Computed values

BaS3 (barium trisulfide) [P21212] | r2SCAN and r2SCAN+rVV10 | static dielectric constant ε_0: 11.5
CdC7H2O6·3H2O [P1] | DFT (r2SCAN) | static dielectric constant ε_0: 5.2